DFT results

## hydroxylated (101) face of α-cristobalite SiO2 with 4.9 OH nm⁻² present as single silanols, band of the O-H stretch of OH bonded to Si (one mode per cell) at the reacting site before the step Hf-O-H* + ZrCl4 → Hf-O-ZrCl3* + HCl (earlier: HfCl4 binds at O-H and loses Cl as HCl, then H2O replaces the grafted group's Cl with OH, releasing HCl (three times)), 1.6 nm² cell
r2SCAN+rVV10 results
remark: not checked against measurements
infrared intensity (per cell, field normal to the surface): 7.2 km/mol

## bare monoclinic HfO2(001), surface Hf atom (bonded to 6 O, and to Cl of the adsorbate; 1.2 Å below the adsorbate-free surface's top heavy atom) beside intact adsorbed BCl3, coverage 0.95 per nm²
r2SCAN ΔSCF on r2SCAN+rVV10 geometries results
remark: its lab check passed, but had no case like this; the surface is metastable, as it has a lower form; its calibration, in a metal, may not carry over; at best metastable, as a reacted form is lower; a bond of the surface opens; less sure for a transition metal in a compound
core-level Hf 4f7/2 binding energy (from the vacuum level of the adsorbate-free surface, calibrated to one measured line): 22.40 eV